First-principles data

| Crystal | Symmetry | System | Method | Remark | ²⁷Al isotropic hyperfine coupling constant [MHz] | Axial hyperfine coupling constant b of ²⁷Al with A∥ = a + 2b [MHz] |
|---|---|---|---|---|---|---|
| alpha-Al₂O₃ | R3̄c | complex of substitutional N on the O site and a missing Al atom (N_O–v_Al), charge -3, spin 1/2, about C1 symmetry, nucleus: Al with 1 N at 1.82 Å and 5 O at 1.89 to 2.01 Å, 1.82 Å from the atom with the most spin | PBEsol on HSE06 geometries | the isotropic part lacks core polarization | -37.1 | -0.97 |